First-principles data

PW6B95-D3(BJ)//ωB97X-D3(BJ) predicts that the reactant complex of the gas-phase reaction Al(CH3CH(CH3)O)(CH3)2 + SiH3OSiOSiH3 → Al(Si(CH3)(OSiH3)2)(CH3CH(CH3)O)(CH3) (singlet; second reactant: a molecular model of a twofold Si, which is a silylene; surface modeled: silica) (remark: not checked against measurements) has a relative enthalpy at 298 K (vs. separated reactants) of -89.8 kJ/mol.
optB88-vdW//rev-vdW-DF2 gives Hf(HN(CH3)2)(N(CH3)2)2CpN adsorbed on Hf/N-terminated HfN(100) (remark: the same calculation in rev-vdW-DF2 missed its lab check; the program warned about an electronic state) a ΔE_f [Hf(s), CH4(g), NH3(g), H2(g) reference] of 4.64 eV.